Computed values

Within DFT-PBEsol, Li4SiGeO6 in Cm, No. 8 is found to have a formation energy from the elements of -2.3 eV per atom.

Within DFT-r2SCAN, ordered In0.75Ga0.25Te(100) in I-42m, No. 121 (4.1 Å slab) is found to have an electron affinity of 4.3 eV.